DFT results

According to PBEsol, an ordered Sc0.5In0.5N(010) slab (Pmmn, orthorhombic) (9.1 Å thick) has a valence band maximum below the vacuum level of 4.21 eV.
At the PBEsol level, the (100) surface of In2O3 (C2/m) (17.4 Å film) shows a valence band maximum below the vacuum level of 6.43 eV. Experiment gives In2O3 (Ia-3) an ionisation energy of 8.15 eV.
According to PBEsol, a GaCuS2(11-20) slab (P3m1, trigonal) (3.7 Å thick) has a valence band maximum below the vacuum level of 5.53 eV.
According to PBE, a nanosheet of SnZnBr6 has a valence band maximum below the vacuum level of 7.05 eV.
According to PBE, an InSb(110) slab (11.7 Å thick) has a valence band maximum below the vacuum level of 4.54 eV. As measured, the (110) surface of InSb (F-43m) has an ionisation energy of 4.77 eV (single crystal, (110) face, photoelectric threshold).
At the r2SCAN level, a nanosheet of BAs (P63/mmc, hexagonal) (4L) shows a valence band maximum below the vacuum level of 5.19 eV.
According to PBEsol, a ZnRbBr3(10-10) slab (P63/mmc, hexagonal) (12.7 Å thick) has a valence band maximum below the vacuum level of 5.64 eV.
At the LDA level, a theta-Al2O3(100) slab (C2/m, monoclinic) (17.4 Å thick) shows a valence band maximum below the vacuum level of 7.24 eV.
At the HSE06@PBE level, a 2H-GaAs(10-10) slab (10.6 Å thick) shows a valence band maximum below the vacuum level of 5.27 eV. When GaAs (F-43m) is measured, the ionisation energy is 5.5 eV (photoemission threshold).
At the r2SCAN level, a wolframite WNiO4(001) slab (4.9 Å thick) shows a valence band maximum below the vacuum level of 7.23 eV.
At the PBEsol level, the (11-20) surface of InGa2As3 (P3m1) (8.2 Å film) shows a valence band maximum below the vacuum level of 4.98 eV.
At the r2SCAN level, a PaYO4(110) slab (I41/amd, tetragonal) (3.8 Å thick) shows a valence band maximum below the vacuum level of 5.58 eV.
According to PBE+D3(BJ), a nanosheet of 4H-SnSe2 (2L) has a valence band maximum below the vacuum level of 5.90 eV.
At the PBEsol level, a (110)-oriented film of GaSb (roughly 11 Å in thickness, outermost Sb sites occupied by P) shows a valence band maximum below the vacuum level of 4.78 eV.
At the LDA level, In-site Ga in a sheet of InBiSe3 (biaxial ε∥ = -0.8%, doping level 1 in 7) (remark: doubtful) shows a valence band maximum below the vacuum level of 6.15 eV.
According to r2SCAN, an ordered Si0.5Ge0.25Sn0.25(11-20) slab (R3m, rhombohedral) (6.1 Å thick hydrogen-passivated film) has a valence band maximum below the vacuum level of 4.90 eV.